DFT results

r2SCAN meta-GGA run on sodalite-type Cd4Al6O12Te finished: occupation n_4d per Cd atom = 9.9, VBM-referenced center of mass of the occupied Cd 4d partial DOS = -6.37 eV, occupation n_3p per Al atom = 0.7, VBM-referenced center of mass of the occupied Al 3p partial DOS = -3.08 eV, occupation n_2p per O atom = 5.3, VBM-referenced center of mass of the occupied O 2p partial DOS = -2.20 eV